First-principles data

- Sc$_4$SnC$_2$Sb in No. 187: DFT (r2SCAN) T$_{lum}$ (film thickness 10 nm) 29 %
- vacancy-ordered double perovskite Rb$_2$PdBr$_6$: HSE06 + spin-orbit coupling thermoelectric power of the undoped crystal at 600 K with density-of-states scattering -989 μV K⁻¹, thermoelectric power of the undoped crystal at 900 K with density-of-states scattering -679 μV K⁻¹